GGA-PBEsol run on GeSi2N4 (P21/m) (remark: doubtful) finished: ΔEf = -0.9 eV/atom
DFT-LDA run on Mo1 Re1 Se4 (Cm, monoclinic) (remark: doubtful: it includes the strain energy of another functional's geometry) finished: ΔEf = -0.4 eV/atom
r2SCAN meta-GGA run on Bi1 Mn1 Sb1 Te4 (R3m, rhombohedral), two-dimensional (2D) nanosheet, 1 layer (remark: doubtful: it includes the strain energy of another functional's geometry) finished: ΔEf = -0.3 eV/atom
r2SCAN meta-GGA run on Br3 F1 Na4 (Pm-3m, cubic) finished: ΔEf = -2.0 eV/atom